DFT results

formula  space group  theory  remark  formation energy [eV/atom]
CaLa3Y4C16  I4mm  r2SCAN meta-GGA  -  -0.38
Ti4C3O  R-3m  MACE-MPA-0 (machine-learned potential)  -  -1.41
Li2BaAs2  I4/mmm  WC  doubtful: it includes the strain energy of another functional's geometry  -0.87
Ti2NbIn  Cmcm  HSE06 hybrid DFT  doubtful: it includes the strain energy of another functional's geometry  -0.17